Compound, Case, Functional, Remark, (+2/+1) charge transition level above the VBM of amorphous InGaZnO4 [eV]
V_O+NH near the interface of amorphous SiO2 on amorphous InGaZnO4, 2.2 Å into the amorphous InGaZnO4 from interface 1, TASK, one site in one model; a metastable level in HSE06; the glass itself may hold the carrier; includes a wider rearrangement of the stack; the same calculation in HSE06 missed its lab check, 0.25